First-principles data

r²SCAN run on Nb2Ni2GeSi(010) surface in Pmc21, No. 26, 21.3 Å thick film finished: surface formation energy = 2.45 J/m²